DFT results

When ordered Cd0.2Zn0.8S0.2Se0.8 [#119] is calculated with PET-MAD-S 1.6 (machine-learned potential), the formation enthalpy is -0.86 eV/atom.

When the yttrium scandium nitride YScN2 [#141] is calculated with MS2 (remark: doubtful: it includes the strain energy of another functional's geometry), the formation enthalpy is -1.90 eV/atom.

We ran MACE-MPA-0 (machine-learned potential) on Cd3Hg3SeTe5 [#8] and found that its formation enthalpy is -0.35 eV/atom.

We ran GGA-PBEsol on Zr6CoRu3Sn6 intermetallic [#174] and found that its formation enthalpy is -0.53 eV/atom.

When o-thulium manganite is calculated with GGA-PBEsol, the formation enthalpy is -2.56 eV/atom.

When YLu2Sc3Pd6 intermetallic [#71] is calculated with optPBE-vdW, the formation enthalpy is -0.91 eV/atom.

We ran r2SCAN meta-GGA on Mn11FePt4Pd2Ni2 [I4mm] (remark: doubtful: it relaxed to a cell whose proportions differ from the given one's by over 8%) and found that its formation enthalpy is -0.39 eV/atom.

When Mg4RhNi intermetallic [#97] is calculated with GGA-PBEsol, the formation enthalpy is -0.25 eV/atom.